Calculated properties

monoclinic zirconium oxide, hydrogen at an interstitial site (Hᵢ), charge 0, spin 1/2, about C1 symmetry, nucleus: Zr with 7 O at 2.08 to 2.26 Å, 3.24 Å from the atom with the most spin | PBEsol on HSE06 geometries (remark: hardly checked against measurements for such a metal; this charge is never the stable one; the orbital term is left out, and may be large; the isotropic part lacks core polarization) | axial ⁹¹Zr hyperfine coupling b (A∥ = a + 2b) -5.61 MHz